Simulation summary

NbCuRb2Te4 [Fddd, orthorhombic]; r2SCAN+rVV10; shear modulus of elasticity: 6 GPa; Young modulus: 17 GPa
Ta10O11 [P4/mmm, tetragonal]; r²SCAN; shear modulus of elasticity: 71 GPa; Young modulus: 190 GPa